First-principles data

[r²SCAN] hexagonal tungsten carbide (WC) in P6̄m2, vacancy-mediated migration of silver, on the W sublattice, in a pair with one W vacancy (remark: this method missed its lab check): activation energy of diffusion at a fixed vacancy concentration = 2.99 eV